When orthorhombic Sc3IrIn2 (space group Cmmm) is calculated with r2SCAN, the interband ε2 (0.5 eV) is 62, the interband ε2 (0.75 eV) is 47, the interband ε2 (1 eV) is 33, the interband ε2 (1.25 eV) is 25, the interband ε2 (1.5 eV) is 23 and the interband ε2 (2 eV) is 17.